First-principles data

| Formula | Case | Theory | Remark | Result |
|---|---|---|---|---|
| a single W adatom on Ta(110) with Mo in a quarter of its top layer | - | transition-state theory on RPBE with r2SCAN+rVV10's prefactor | not checked against measurements; the added element's arrangement is assumed; the prefactor is assumed, and may be tenfold off | surface exchange rate per path for the adatom at 25 °C 8.4e-20 s⁻¹; surface exchange rate per path for the adatom at 100 °C 1.7e-13 s⁻¹; surface exchange rate per path for the adatom at 250 °C 2.8e-06 s⁻¹; surface exchange rate per path for the adatom at 400 °C 0.027 s⁻¹ |
| fluorine-passivated Si(100)-2×1 surface with a single F on every dimer atom | C atom (in C2H5; bonded to 2 H and C, and to Si of the surface) of reacted AlEt3 (split into C4H10AlF (with F from the slab, on F) and C2H5 (on Si)), θ = 0.85 nm⁻² | r2SCAN on r2SCAN+rVV10 geometries | other products may be lower | initial-state Bader charge of C (no core hole) -0.71 e; Bader charge of C with the core hole (hole charge included) -1.37 e; adsorbate's uptake of Bader electrons in response to core ionisation (overstates the charge transfer) 0.30 |